| compound | space group | case | functional | remark | result |
|---|---|---|---|---|---|
| ordered Hf₀.₅Zr₀.₅O₂ | No. 7 | nearest-neighbor N(O)–F(O) pair, polar orthorhombic phase with Hf and Zr ordered in alternate (001) planes, defect charge +1, S = 1/2, on the O site having 1 Hf + 2 Zr neighbours at a mean 2.11 Å and the O site having 2 Hf + 1 Zr neighbours at a mean 2.11 Å, roughly C1 symmetry | HSE06 | this charge is never the stable one | net spin magnetization summed over all F sites 0.00 electrons; net spin magnetization summed over all Hf sites -0.01 electrons; net spin magnetization summed over all N sites 0.84 electrons; net spin magnetization summed over all O sites 0.17 electrons; net spin magnetization summed over all Zr sites -0.01 electrons |
| α-quartz SiO₂ | - | nearest-neighbor Fᵢ–S(O) pair, q = 0, S = 1/2, approximately C1 symmetry | HSE06 | - | net spin magnetization summed over all F sites 0.00 electrons; net spin magnetization summed over all O sites 0.16 electrons; net spin magnetization summed over all S sites 0.83 electrons; net spin magnetization summed over all Si sites 0.01 electrons |
| HfSiO4 | I41/amd | F on O's site next to Ti on Hf's site, charge 0, spin 1/2, about Cs symmetry | PBEsol on HSE06 geometries | - | net spin magnetization summed over all F sites 0.02 electrons; net spin magnetization summed over all Hf sites 0.01 electrons; net spin magnetization summed over all O sites 0.06 electrons; net spin magnetization summed over all Si sites 0.01 electrons; net spin magnetization summed over all Ti sites 0.90 electrons |
| zircon (ZrSiO₄) | - | F(O) center, 0 charge state, S = 1/2, symmetry close to Cs | HSE06 | this charge is never the stable one | net spin magnetization summed over all F sites 0.06 electrons; net spin magnetization summed over all O sites 0.18 electrons; net spin magnetization summed over all Si sites 0.01 electrons; net spin magnetization summed over all Zr sites 0.75 electrons |
| anatase (TiO₂) | - | nearest-neighbor N(O)–F(O) pair, +1 charge state, S = 1/2, symmetry close to Cs | DD-PBE0 on HSE06 geometries | this charge is never the stable one | net spin magnetization summed over all F sites 0.00 electrons; net spin magnetization summed over all N sites 0.83 electrons; net spin magnetization summed over all O sites 0.20 electrons; net spin magnetization summed over all Ti sites -0.03 electrons |
| sinoite (Si₂N₂O) | - | nearest-neighbor O(N)–F(O) pair, q = +1, S = 1/2, approximately C1 symmetry | DD-PBE0 on HSE06 geometries | this charge is never the stable one | net spin magnetization summed over all F sites 0.12 electrons; net spin magnetization summed over all N sites 0.13 electrons; net spin magnetization summed over all O sites 0.15 electrons; net spin magnetization summed over all Si sites 0.60 electrons |
| HfO2 | Pca21 | F on O's site next to Ti on Hf's site, charge +2, spin 1/2, on the O site with 3 Hf at a mean 2.10 Å, about C1 symmetry | r2SCAN on HSE06 geometries | the electron may be partly the host's own | net spin magnetization summed over all F sites 0.00 electrons; net spin magnetization summed over all Hf sites -0.02 electrons; net spin magnetization summed over all O sites 1.05 electrons; net spin magnetization summed over all Ti sites -0.03 electrons |
| rutile GeO₂ | - | nearest-neighbor N(O)–F(O) pair, +1 charge state, S = 1/2, near-C2v symmetry | PBEsol on HSE06 geometries | - | net spin magnetization summed over all F sites 0.00 electrons; net spin magnetization summed over all Ge sites -0.02 electrons; net spin magnetization summed over all N sites 0.77 electrons; net spin magnetization summed over all O sites 0.25 electrons |